First-principles data

Cu (Fm-3m), Ti-P pair (Ti on Cu's site and P on Cu's site), 108-site supercell
functional: DFT-r2SCAN
remark: not checked against measurements; only an order of magnitude, with no vibrational entropy
equilibrium log₁₀[c_pair/(c_1 c_2)] in dilute solution at 100 °C (c_1 and c_2 for unpaired atoms, all concentrations per host atom): 5.2
equilibrium log₁₀[c_pair/(c_1 c_2)] in dilute solution at 400 °C (c_1 and c_2 for unpaired atoms, all concentrations per host atom): 3.4